Computed values

At the r2SCAN meta-GGA level, a (010) slab of Y5Ni2Te2 [Cmcm] (NM calculation) shows a work function φ of 2.71 eV. According to RPBE, a (11-20) slab of NiAuIn2 [P-3m1] (NM calculation) has a work function φ of 4.08 eV. According to vdW-DF3-opt2, a (20-1) slab of 1T'-TaTe2 has a work function φ of 4.99 eV. At the r2SCAN meta-GGA level, a (001) slab of Ti3Re2Pt [P4/mmm] shows a work function φ of 4.05 eV. According to r2SCAN meta-GGA, a (001) slab of Sc5Te4Se [C2/m] has a work function φ of 2.88 eV. According to r2SCAN meta-GGA, a (001) slab of BaPd4B [Pnma] has a work function φ of 2.92 eV. At the r2SCAN meta-GGA level, the (11-20) surface of Nb7Ru6B8 [P6/m] shows a work function φ of 4.50 eV. At the r2SCAN meta-GGA level, the (21-31) surface of BaAu5 [P6/mmm] shows a work function φ of 3.86 eV. According to r2SCAN meta-GGA, a (11-20) slab of LaMgCu2 [P6_3/mmc] has a work function φ of 3.29 eV. According to r²SCAN+rVV10, a (031) slab of Dy3Ag6Sn5 [Immm] has a work function φ of 3.91 eV. At the r2SCAN meta-GGA level, a (112) slab of Ni2B [I4/mcm] (NM calculation) shows a work function φ of 4.88 eV. According to r²SCAN+rVV10, a (111) slab of cubic Ti2C has a work function φ of 4.68 eV. At the r2SCAN meta-GGA level, the (10-13) surface of ScZr2N3 [P-3m1] shows a work function φ of 2.28 eV. According to r2SCAN meta-GGA, a (20-21) slab of LaPd2Al3 [P6/mmm] has a work function φ of 3.72 eV. At the r²SCAN+rVV10 level, the (111) surface of SnTe5 [P2/m] shows a work function φ of 4.80 eV. According to r2SCAN meta-GGA, a (10-1) slab of Hf5TiN6 [C2/m] has a work function φ of 2.18 eV. At the r²SCAN+rVV10 level, a (201) slab of YIrGe [Pnma] shows a work function φ of 3.62 eV. At the r2SCAN meta-GGA level, a (110) slab of Mn17Fe12 [I-43m] shows a work function φ of 4.13 eV. According to r2SCAN meta-GGA, a (110) slab of RuTaO4 [I4_1md] has a work function φ of 6.28 eV. According to r2SCAN meta-GGA, a (023) slab of MoTc2B [Cmcm] has a work function φ of 4.58 eV. According to r2SCAN meta-GGA, a (130) slab of Zr3GeSi [Cmmm] has a work function φ of 3.21 eV. At the r²SCAN+rVV10 level, a (0001) slab of In3S4 [R-3m] shows a work function φ of 5.31 eV. At the r2SCAN meta-GGA level, a (312) slab of Hf2In [I4/mcm] shows a work function φ of 4.13 eV. According to DFT (PBEsol), the (10-11) surface of Zr2Ni3Si [P63/mmc] (no spin) has a work function φ of 3.71 eV.